Formula	Case	Functional	Remark	Initial-state In 1s binding-energy shift (relative to its element's mean in the defect-free film) [eV]	Initial-state In 1s binding-energy shift (relative to the same atom without the defect) [eV]
amorphous InGaZnO4 (cooled at 270 K/ps)	In atom (bonded to 5 O; to 6 O without the defect; 2.55 Å from the defect) at an O vacancy (charge +2; the missing O was bonded to 2 In and 1 Ga; nearest metals In at 2.6 Å, In at 2.6 Å, Zn at 2.8 Å, In at 2.9 Å and Ga at 3.1 Å)	r2SCAN meta-GGA	not checked against measurements; a learned potential made the glass; without the cell's charged background, about 0.2 eV higher per unit of positive charge; with the core hole its sign may differ	0.41	0.25